| Formula | Space group | Case | Theory | Remark | Solution energy (against bulk Ca and bulk Al) [eV] |
|---|---|---|---|---|---|
| V2AlC | P63/mmc | Ca on Al's site | optB86b-vdW on r²SCAN geometries | not checked against measurements | 2.79 |